Computed values

Pd on Zr's site in monoclinic ZrO2 (P21/c) (charge -3, spin 1/2, about C1 symmetry) was studied in DFT-HSE06, where its summed spin population Σρ(O) equals 0.20 electrons, its summed spin population Σρ(Pd) equals 0.77 electrons and its summed spin population Σρ(Zr) equals 0.03 electrons.